## Ta2Os4BeSi in P4/mmm
r²SCAN results
bulk modulus K: 301 GPa

## MoCr2Co2Be18 in Fd-3m, without spin polarization
r²SCAN results
bulk modulus K: 161 GPa

## BaPtSi in P213
r²SCAN+rVV10 results
bulk modulus K: 84 GPa

## Cu3Au-type VPt3
PBE results
bulk modulus K: 240 GPa

## K3Au3As2 in R-3m
r²SCAN+rVV10 results
bulk modulus K: 29 GPa

## EuHfZr2N4 in R-3m
r²SCAN results
bulk modulus K: 214 GPa

## ordered LaSb0.5As0.5 in I41/amd
r²SCAN results
bulk modulus K: 61 GPa

## NaBC5 in Pm, without spin polarization
r²SCAN results
bulk modulus K: 122 GPa

## K2Al2Ti3O10 in C2/m
r²SCAN+rVV10 results
bulk modulus K: 95 GPa

## VMn2Sb3 in P63/mmc
r²SCAN results
bulk modulus K: 68 GPa

## ZnIn2Br4 in P21
r²SCAN+rVV10 results
bulk modulus K: 15 GPa

## KIn2 in Imma
r²SCAN results
bulk modulus K: 25 GPa

## NbPS in Immm
r²SCAN results
bulk modulus K: 150 GPa

## Pb3ZrTi2O9 in Pmm2
r²SCAN results
bulk modulus K: 91 GPa

## TiSnTe in P4/nmm
r²SCAN results
bulk modulus K: 85 GPa

## Ba2BiInS5 in Cmc21
r²SCAN+rVV10 results
bulk modulus K: 46 GPa